Computed values

We ran r2SCAN+rVV10 on initially bare tetragonal SrTiO3(001), TiO2-ended, after adsorbing 7.4 HCl per nm² (1.21 nm² cell) (remark: a rebuilt layer, which a real surface needn't reach) and found that its highest occupied energy level in the top half of the slab with respect to vacuum is -7.19 eV and its CBM of the slab's upper half vs. vacuum is -4.88 eV.